formula, symmetry, case, method, remark, result
Pd2PtLa2, Immm, "(100) surface plane, thickness t = 12.4 Å", rev-vdW-DF2, doubtful, D(E) averaged from about 0.2 eV below to about 0.2 eV above E_F 0.552 states/eV per atom
H2CoO2, P-3m1, "2D slab, 3-layer", rev-vdW-DF2, -, D(E) averaged from about 0.2 eV below to about 0.2 eV above E_F 0.894 states/eV per atom; spin polarization near E_F -99.87 %; maximum site-projected spin moment 2.611 μB
Rh3Nb2Mg, P4/mmm, "(110) surface plane, thickness t = 4.1 Å", r2SCAN, doubtful, D(E) averaged from about 0.2 eV below to about 0.2 eV above E_F 0.779 states/eV per atom
VK2Br6, Fm-3m, "(111) surface plane, thickness t = 17.6 Å", PBEsol, -, D(E) averaged from about 0.2 eV below to about 0.2 eV above E_F 0.700 states/eV per atom; spin polarization near E_F 100 %; maximum site-projected spin moment 1.060 μB
NiRu4Hf5, P4/mmm, "(101) surface plane, thickness t = 12.5 Å", HSE06, "doubtful: the cells may differ in a second way, such as a distortion that only some of them made, so their differences needn't come from the stated change", D(E) averaged from about 0.2 eV below to about 0.2 eV above E_F 0.377 states/eV per atom
Sc2HfP2, P4/mbm, -, mBEEF, -, D(E) averaged from about 0.2 eV below to about 0.2 eV above E_F 0.758 states/eV per atom
InCuO3, R3m, -, r2SCAN, -, D(E) averaged from about 0.2 eV below to about 0.2 eV above E_F 0.348 states/eV per atom
Sn2Pr, Cmmm, "(100) surface plane, thickness t = 4.5 Å", PBEsol, -, D(E) averaged from about 0.2 eV below to about 0.2 eV above E_F 2.646 states/eV per atom; spin polarization near E_F 83.57 %; maximum site-projected spin moment 2.455 μB
Al3IrFe2, P4/mmm, -, LDA, -, D(E) averaged from about 0.2 eV below to about 0.2 eV above E_F 0.695 states/eV per atom; spin polarization near E_F -59.96 %; maximum site-projected spin moment 0.618 μB
Ga2Ir3La3, Cmcm, "(110) surface plane, thickness t = 7.8 Å", HSE06, -, D(E) averaged from about 0.2 eV below to about 0.2 eV above E_F 0.483 states/eV per atom
Ni2SrSi2, I4/mmm, "(101) surface plane, thickness t = 7.5 Å", LDA, -, D(E) averaged from about 0.2 eV below to about 0.2 eV above E_F 0.551 states/eV per atom
Au2Ca2Ba, Cmc21, "(110) surface plane, thickness t = 8.3 Å", LDA, doubtful, D(E) averaged from about 0.2 eV below to about 0.2 eV above E_F 0.788 states/eV per atom
IrBa2O4, I4/mmm, "(100) surface plane, thickness t = 8.0 Å", SCAN+rVV10, -, D(E) averaged from about 0.2 eV below to about 0.2 eV above E_F 0.621 states/eV per atom
MoW9Ta2, -, "(10-10)-oriented film, ~8 Å thick ({211} of the parent cubic lattice), outermost W replaced by Nb", r2SCAN, doubtful, D(E) averaged from about 0.2 eV below to about 0.2 eV above E_F 0.743 states/eV per atom
AuMg2Ba, R3m, -, AM05, -, D(E) averaged from about 0.2 eV below to about 0.2 eV above E_F 0.590 states/eV per atom; ⟨v_F⟩ 5.434 10⁵ m/s
Ni4Pd3Co2, C2/m, "(110) surface plane, thickness t = 10.2 Å", r2SCAN, -, D(E) averaged from about 0.2 eV below to about 0.2 eV above E_F 0.958 states/eV per atom; spin polarization near E_F -74.54 %; maximum site-projected spin moment 2.229 μB